Simulation summary

## Pb₃Sn₂Se₆ in C2
r2SCAN meta-GGA results
minimum optical phonon frequency ω_min at the Γ point (imaginary modes negative): 21.83 cm-1

## GeSi₅C₆ in P31m
r2SCAN meta-GGA results
minimum optical phonon frequency ω_min at the Γ point (imaginary modes negative): 233.8 cm-1
average lattice thermal conductivity at 300 K: 221.3 W/mK
κ_ph(300 K) perpendicular to the c axis: 219.9 W/mK
lattice thermal conductivity parallel to c (300 K): 224.3 W/mK
mean κ_lat of the monoisotopic crystal at T = 300 K: 261.7 W/mK

## Sc₂GeS₄ in C2/m
DFT (PBEsol) results
minimum optical phonon frequency ω_min at the Γ point (imaginary modes negative): 62.34 cm-1

## Sc₂SiTe in R3̄m
HSE06 hybrid DFT results
minimum optical phonon frequency ω_min at the Γ point (imaginary modes negative): 132.7 cm-1